Formula & Space group & System & Method & Remark & Result \\
\hline
BaNiF$_4$ & Cmc2$_1$ & ε_[100] = +0.75%, uniaxial & LAK & doubtful & direction-averaged hole mass m$_h$ (harmonic mean) 8.004 m₀ \\
KLaO$_2$ & R-3m & +1.2% (10-10) biaxial strain & PBEsol & - & direction-averaged hole mass m$_h$ (harmonic mean) 1.595 m₀ \\
ZnSiN$_2$ & P3m1 & - & PBEsol & - & direction-averaged hole mass m$_h$ (harmonic mean) 0.615 m₀; Hill shear modulus 94.31 GPa; VRH Young's modulus 241.6 GPa; C$_{11}$ 319.4 GPa; C$_{12}$ 125.3 GPa \\
Li3NbS4 & P-43m & +2.25% biaxial strain in the (001) plane & optB88-vdW & doubtful & direction-averaged hole mass m$_h$ (harmonic mean) 2.062 m₀ \\
AgAlPt3O8 & R3m & (0001) in-plane biaxial strain of +2% & PBEsol & doubtful & direction-averaged hole mass m$_h$ (harmonic mean) 4.707 m₀ \\
In$_5$AlP$_6$ & Cm & ε_[001] = +3%, uniaxial & PBEsol & - & direction-averaged hole mass m$_h$ (harmonic mean) 0.153 m₀; strain energy 4.231 meV atom⁻¹; uniaxial stress σ (positive in tension) 1.927 GPa \\
BiYAl$_2$O$_6$ & I-42m & at p = 4 GPa & LAK & doubtful & direction-averaged hole mass m$_h$ (harmonic mean) 1.330 m₀ \\
PtPdSe$_2$S$_2$ & P-1 & ε_[001] = -1%, uniaxial & rev-vdW-DF2 & doubtful: the gap is so narrow that the bands may be inverted & direction-averaged hole mass m$_h$ (harmonic mean) 0.653 m₀ \\
ordered AlP$_{0.25}$As$_{0.75}$ & R3m & - & optB88-vdW & - & direction-averaged hole mass m$_h$ (harmonic mean) 0.274 m₀ \\
MgSn$_5$O$_6$ & P4mm & - & PBE+D3(BJ) & - & direction-averaged hole mass m$_h$ (harmonic mean) 1.286 m₀ \\
ordered Ba$_{0.5}$Sr$_{0.5}$ZrO$_3$ & P-6m2 & - & PBEsol & doubtful & direction-averaged hole mass m$_h$ (harmonic mean) 2.706 m₀ \\
periclase (MgO) & - & ε_[110] = +0.75%, uniaxial & PBE & - & direction-averaged hole mass m$_h$ (harmonic mean) 0.848 m₀; strain energy 0.438 meV atom⁻¹; uniaxial stress σ (positive in tension) 2.162 GPa \\
Mg5S3Se2 & I-4m2 & - & PBEsol & doubtful & direction-averaged hole mass m$_h$ (harmonic mean) 1.150 m₀ \\
In$_2$GaAl$_4$P$_7$ & Imm2 & (001) biaxial strain, ε$_∥$ = +1%, ε$_⊥$ = 0 & PBE & - & direction-averaged hole mass m$_h$ (harmonic mean) 0.378 m₀; strain energy 2.215 meV atom⁻¹; mean in-plane normal stress in the tension-positive convention 1.609 GPa \\
ordered GeSe$_{0.5}$Te$_{0.5}$ & Cm & - & LDA & doubtful & direction-averaged hole mass m$_h$ (harmonic mean) 0.078 m₀ \\
KLaTi2O6 & P4/mmm & -3% biaxial strain in the (100) plane & PBE & doubtful & direction-averaged hole mass m$_h$ (harmonic mean) 1.123 m₀ \\